formula	space group	case	theory	remark	result
Hf4NbC5	C2/m	neutral Hf vacancy (site 1 of 2), 30-atom cell, from the pure elements	r²SCAN+SOC	doubtful: it includes the strain energy of another functional's geometry	energy of formation 9.52 eV
Ca1 Ir3 Ti2	P4/mmm, #123	(101) facet, thickness t = 8.7 Å	HSE06	-	E_vac − EF 3.52 eV
YWN3	Ama2	(010) surface, 21.7 Å film	optPBE-vdW	-	IP 4.98 eV
ferrous pseudobrookite (FeTi₂O₅)	-	(001) facet, thickness t = 10.0 Å	HLE16	-	magnetic moment per atom 0.50 μB/atom
Ac1 Na1 Pb2 S4	I4/mmm, #139	(100) facet, thickness t = 14.8 Å	r2SCAN	-	electron affinity (EA) 3.04 eV
MgPb2SSe2	Imm2	(010) surface, 11.8 Å film	HISS	-	IP 4.71 eV
Cu3 Mg1 Ni2	P6/mmm, #191	Zn_Mg defect, substituted fraction x = 1/6	MS-PBEl	-	DOS near EF (about ±0.4 eV) 0.686 states/eV per atom
YPtGa4	Cmcm	(110) surface, 12.2 Å film	optB88-vdW	-	DOS near EF (about ±0.2 eV) 0.410 states/eV per atom
Co1 Fe1 Ni1	P4/mmm, #123	(110) facet, thickness t = 5.2 Å	PBEsol	-	E_vac − EF 4.83 eV
Ga6As5Sb	P3m1	neutral Ga vacancy (site 6 of 6), 36-atom cell, from the pure elements	r2SCAN	doubtful	energy of formation 3.51 eV
Rh2ZnB	Cmcm	-	PBEsol	-	DOS near EF (about ±0.2 eV) 0.350 states/eV per atom; modulus of rigidity (Hill average) 89.04 GPa; aggregate Young's modulus Y (VRH) 236.6 GPa; νH 0.329; aggregate compressional wave velocity VP 5.896 km/s; speed of sound (shear waves, polycrystal) 2.979 km/s
NbV2	P63/mmc	(10-10) surface, 4.4 Å film	r2SCAN	-	surface formation energy 2.82 J m-2
Br1 Cl1 Sr1	P4/nmm, #129	Br_Cl× defect, 24-atom host supercell	HSE06	-	computed largest eigenvalue gap in the neighborhood of the Fermi level 5.458 eV; computed energy gap between occupied and unoccupied states 5.458 eV
Fe1 Ni1 Pt2	P4/mmm, #123	Cd_Ni defect, 12.5% Cd-doped	optB88-vdW	-	DOS near EF (about ±0.4 eV) 1.007 states/eV per atom; spin polarisation near the Fermi level -54.27 %; net μ_spin per cell 36.15 μ_B; maximum spin magnetic moment on a single atom 3.105 μ_B
Ir1 Ni5	P-62m, #189	(10-10) facet, thickness t = 7.5 Å	LDA	-	magnetic moment per atom 0.64 μB/atom
TiNb2SiGe5	C2	-	HSE03	-	volume 15.6 A^3/atom